{"compound": "ZrTiN2H2", "space_group": "P4mm", "method": "PET-MAD-S 1.6 (machine-learned potential)", "energy of mixing from ZrNH and TiNH in the P4/nmm structure [meV/atom]": 31.38}